r²SCAN+rVV10 gives antipolar orthorhombic (Pbca) Hf0.5Zr0.5O2 with Sr on 3.12% of the cation sites and compensating vacancies on 1.56% of the O sites (clamped to the polar phase's (111) plane at +1% biaxial strain, in its own lowest orientation, one quasi-random Zr16Hf15SrO63 cell) an effective CN of Sr of 6.5, a mean interatomic distance from Sr to its bonded neighbors of 2.475 Å, an effective CN of Hf of 6.7, a mean interatomic distance from Hf to its bonded neighbors of 2.135 Å, an effective CN of Zr of 6.7 and a mean interatomic distance from Zr to its bonded neighbors of 2.154 Å.